DFT results

| formula | symmetry | system | method | remark | result |
|---|---|---|---|---|---|
| gas-phase dissociative electron attachment e⁻ + NbMe → Nb⁻ + CH3 | - | - | B2GP-PLYP-D3(BJ)//ωB97X-D3(BJ) | not checked against measurements; an atom's spin-orbit lowering may be too small | thermochemical threshold Eth(0 K) 1.87 eV |
| hcp Ru | P63/mmc | Ru diffusion via vacancies, path: a nearest-neighbour hop in the basal plane | r2SCAN meta-GGA | - | migration energy barrier 2.37 eV |
| NiSi | Pmmn | lattice constants ordered as a < b < c | r²SCAN + Boltzmann transport with electron-phonon scattering | this method missed its lab check | phonon-limited electrical resistivity along a at 295 K 11.4 μΩ-cm; electron-phonon resistivity at 295 K along [010] 11.0 μΩ-cm; phonon-limited electrical resistivity along c at 295 K 6.82 μΩ-cm; phonon-limited resistivity 3/Tr(σ) at 295 K 9.21 μΩ-cm; λ_mfp at 295 K, from ρλ/ρe-ph 14.5 nm |
| an intermediate of the gas-phase ligand exchange MoCl4 + Al(N(CH3)2)3 → Mo(N(CH3)2)Cl3 + Al(N(CH3)2)2Cl | - | triplet, with both the old and the new bonds | r²SCAN-D4//ωB97X-D3(BJ) | not checked against measurements | ΔH(298 K) relative to separated reactants -187.5 kJ/mol |
| otherwise H-terminated 4H-SiC(000-1) with bilayer steps | - | reaction CH3Cl(g) → CH3* + Cl* (dissociative adsorption; CH3 goes to the Si atom and Cl to the C atom) at an atom of a step's edge and the lower terrace's nearest (bare Si and bare C), surface supercell of 2.62 nm² | RPBE//r²SCAN+rVV10 | not checked against measurements | reactant adsorption energy (negative if bound) -0.05 eV; reaction energy from separated reactants to product -1.54 eV; ΔE_rxn from the separated reactants to the product, at the most favourable site found -2.62 eV |
| α-quartz SiO2(0001) with 9.7 geminal silanols per nm² | - | ordered monolayer of the aminosilane C22H49NSi (O-H* + R-SiMe2(NMe2) → O-SiMe2R* + HNMe2, R = octadecyl), 2.44 molecules per nm², 2 per cell | BEEF-vdW on rev-vdW-DF2 geometries | this kind of calculation missed its lab check; such changes were mostly too negative | work function shift ΔΦ on coating (vacuum-level step, excluding band bending) -0.95 eV |
| Sn at an Ta site in a-Ta2N | - | site-averaged | r2SCAN meta-GGA | not checked against measurements; a learned potential made the glass | substitutional formation energy referenced to bulk Sn and bulk Ta 2.27 eV |
| non-crystalline Al2O3 with 7.2 surface OH groups per square nanometer | - | Mo(CO)6 adsorbed on a full inhibitor layer of 1-octanethiol (bound by OctSH + OH* → C8H17S* + H2O; 4.5 per nm²), supercell area of 1.11 nm² | r²SCAN+rVV10 | not checked against measurements; one patch of a glass that a learned potential made; the slab has a lower form | adsorption energy for molecular (undissociated) adsorption, negative if favorable -0.45 eV |